Calculated properties

r²SCAN+rVV10 gives molybdic oxide (MoO$_{3}$) (space group No. 5) a density of 4.41 g/cm^3, an energy above the lowest-energy combination of other phases of 17 meV per atom and a crystal binding energy relative to isolated atoms of 5.71 eV atom⁻¹. Measurements on MoO3 (orthorhombic, Pnma) find a density of 4.69 g/cm³ and a cohesive energy of 2136 kJ/mol (atomization energy at 0 K).

r²SCAN+rVV10 predicts that Y$_{3}$O$_{4}$Br (space group No. 63) has a density of 4.98 g/cm^3, an energy above the lowest-energy combination of other phases of 3 meV per atom and a crystal binding energy relative to isolated atoms of 6.91 eV atom⁻¹.

r²SCAN predicts that YNi$_{2}$ (space group No. 139) has a density of 6.91 g/cm^3, an energy above the lowest-energy combination of other phases of 59 meV per atom, a crystal binding energy relative to isolated atoms of 4.79 eV atom⁻¹ and a total DOS at the Fermi energy of 0.46 per eV per atom.

r²SCAN predicts that RbK2Au3P2 (space group R-3m) has a density of 6.20 g/cm^3, an energy above the lowest-energy combination of other phases of -11 meV per atom and a crystal binding energy relative to isolated atoms of 3.03 eV atom⁻¹.

r²SCAN+rVV10 predicts that YReC (space group No. 131) has a density of 9.51 g/cm^3, an energy above the lowest-energy combination of other phases of 396 meV per atom, a crystal binding energy relative to isolated atoms of 6.75 eV atom⁻¹ and a total DOS at the Fermi energy of 0.64 per eV per atom.

r²SCAN predicts that Na2Zn3SnAs4 (space group Cm) has a density of 4.87 g/cm^3, an energy above the lowest-energy combination of other phases of 19 meV per atom, a crystal binding energy relative to isolated atoms of 2.54 eV atom⁻¹ and a total DOS at the Fermi energy of 0.01 per eV per atom.

r²SCAN predicts that RbLiTeS$_{3}$O$_{12}$ (space group No. 173) has a density of 3.13 g/cm^3 and a crystal binding energy relative to isolated atoms of 4.15 eV atom⁻¹.

r²SCAN gives LiTi$_{3}$P$_{4}$ (space group No. 12) a density of 3.56 g/cm^3, a crystal binding energy relative to isolated atoms of 4.70 eV atom⁻¹ and a total DOS at the Fermi energy of 0.428 per eV per atom.

r²SCAN gives InGaS$_{2}$ (space group No. 12) a density of 4.22 g/cm^3, an energy above the lowest-energy combination of other phases of 172 meV per atom, a crystal binding energy relative to isolated atoms of 3.36 eV atom⁻¹ and a total DOS at the Fermi energy of 0.19 per eV per atom.

r²SCAN predicts that WSi (space group No. 198) has a density of 12.26 g/cm^3, an energy above the lowest-energy combination of other phases of 75 meV per atom, a crystal binding energy relative to isolated atoms of 6.48 eV atom⁻¹ and a total DOS at the Fermi energy of 0.52 per eV per atom.

r²SCAN+rVV10 gives Bi$_{4}$I$_{3}$Br (space group No. 8) a density of 6.82 g/cm^3, an energy above the lowest-energy combination of other phases of 18 meV per atom and a crystal binding energy relative to isolated atoms of 2.38 eV atom⁻¹.

r²SCAN gives lithium hexafluoroarsenate(V) (LiAsF$_{6}$) (space group No. 148) a density of 3.53 g/cm^3, an energy above the lowest-energy combination of other phases of -133 meV per atom and a crystal binding energy relative to isolated atoms of 3.80 eV atom⁻¹.

r²SCAN gives KMoO$_{3}$ (space group No. 221) a density of 5.06 g/cm^3, an energy above the lowest-energy combination of other phases of -1 meV per atom, a crystal binding energy relative to isolated atoms of 5.23 eV atom⁻¹ and a total DOS at the Fermi energy of 0.21 per eV per atom.

r²SCAN predicts that lead(II) metavanadate (PbV$_{2}$O$_{6}$) (space group No. 147) has a density of 5.81 g/cm^3 and a crystal binding energy relative to isolated atoms of 5.54 eV atom⁻¹. In experiments on PbV2O6 (Pnma), the density is 5.88 g/cm³.

r²SCAN gives Re$_{3}$N (space group No. 187) a density of 19.46 g/cm^3, an energy above the lowest-energy combination of other phases of -64 meV per atom, a crystal binding energy relative to isolated atoms of 6.96 eV atom⁻¹ and a total DOS at the Fermi energy of 0.42 per eV per atom.

r²SCAN predicts that NaZrReH$_{6}$ (space group No. 160) has a density of 6.20 g/cm^3, an energy above the lowest-energy combination of other phases of 324 meV per atom and a crystal binding energy relative to isolated atoms of 3.20 eV atom⁻¹.

r²SCAN+rVV10 predicts that K3Sb (space group P63/mmc) has a density of 2.36 g/cm^3, an energy above the lowest-energy combination of other phases of -67 meV per atom and a crystal binding energy relative to isolated atoms of 1.94 eV atom⁻¹. When K3Sb (P63/mmc) is measured, the density is 2.35 g/cm³ (Na3As type).

r²SCAN+rVV10 predicts that Na$_{2}$AgVSe$_{4}$ (space group No. 121) (spin-restricted) has a density of 4.76 g/cm^3 and a crystal binding energy relative to isolated atoms of 3.47 eV atom⁻¹.

vdW-DF-cx gives RbBi (space group No. 51) a density of 6.51 g/cm^3, an energy above the lowest-energy combination of other phases of 32 meV per atom and a total DOS at the Fermi energy of 0.22 per eV per atom.

r²SCAN predicts that Nb$_{5}$N$_{7}$ (space group No. 12) has a density of 6.60 g/cm^3, a crystal binding energy relative to isolated atoms of 6.59 eV atom⁻¹ and a total DOS at the Fermi energy of 0.234 per eV per atom.

r²SCAN predicts that MnRhBe$_{2}$ (space group No. 225) has a density of 6.92 g/cm^3, an energy above the lowest-energy combination of other phases of 4 meV per atom, a crystal binding energy relative to isolated atoms of 4.56 eV atom⁻¹ and a total DOS at the Fermi energy of 0.25 per eV per atom.

r²SCAN+rVV10 predicts that NiPd$_{2}$Te$_{6}$ (space group No. 164) has a density of 8.02 g/cm^3, an energy above the lowest-energy combination of other phases of 12 meV per atom, a crystal binding energy relative to isolated atoms of 3.50 eV atom⁻¹ and a total DOS at the Fermi energy of 0.48 per eV per atom.

r²SCAN+rVV10 gives BaAg$_{4}$Te$_{3}$ (space group No. 8) a density of 7.03 g/cm^3 and a crystal binding energy relative to isolated atoms of 3.37 eV atom⁻¹.

r²SCAN predicts that Ag2S (space group P212121) has a density of 7.50 g/cm^3, an energy above the lowest-energy combination of other phases of 21 meV per atom and a crystal binding energy relative to isolated atoms of 3.00 eV atom⁻¹. Measurements on Ag2S (P21/c) find a cohesive energy of 3.03 eV per atom (heats of formation). Measurements on Ag2S (acanthite, III, monoclinic, P21/c) find a density of 7.248 g/cm³ (298 K, X-ray density).

r²SCAN predicts that molybdenum diphosphide (MoP$_{2}$) (space group No. 194) has a density of 5.31 g/cm^3 and a crystal binding energy relative to isolated atoms of 4.66 eV atom⁻¹.

r²SCAN gives Be$_{2}$Zn$_{2}$P$_{3}$ (space group No. 119) a density of 3.53 g/cm^3, an energy above the lowest-energy combination of other phases of 83 meV per atom, a crystal binding energy relative to isolated atoms of 3.19 eV atom⁻¹ and a total DOS at the Fermi energy of 0.21 per eV per atom.

r²SCAN+rVV10 gives Cs4HfSiP4 (space group C2) a density of 4.23 g/cm^3, an energy above the lowest-energy combination of other phases of 25 meV per atom and a crystal binding energy relative to isolated atoms of 3.64 eV atom⁻¹.

r²SCAN+rVV10 gives AuBSe$_{2}$ (space group No. 72) a density of 7.56 g/cm^3, a crystal binding energy relative to isolated atoms of 4.00 eV atom⁻¹ and a total DOS at the Fermi energy of 0.005 per eV per atom.

r²SCAN predicts that Li$_{8}$NS (space group No. 221) has a density of 1.13 g/cm^3, a crystal binding energy relative to isolated atoms of 2.40 eV atom⁻¹ and a total DOS at the Fermi energy of 0.276 per eV per atom.

r²SCAN predicts that SbB$_{5}$O$_{8}$F$_{2}$ (space group No. 36) has a density of 3.39 g/cm^3, an energy above the lowest-energy combination of other phases of 5 meV per atom and a crystal binding energy relative to isolated atoms of 6.10 eV atom⁻¹.

r²SCAN predicts that Sr$_{4}$IrPt$_{3}$P$_{4}$ (space group No. 146) has a density of 7.99 g/cm^3, an energy above the lowest-energy combination of other phases of 2 meV per atom, a crystal binding energy relative to isolated atoms of 4.97 eV atom⁻¹ and a total DOS at the Fermi energy of 0.64 per eV per atom.

r²SCAN+rVV10 predicts that Cd7Sb2 (space group R-3m) has a density of 7.71 g/cm^3, an energy above the lowest-energy combination of other phases of 158 meV per atom, a crystal binding energy relative to isolated atoms of 1.53 eV atom⁻¹ and a total DOS at the Fermi energy of 0.47 per eV per atom.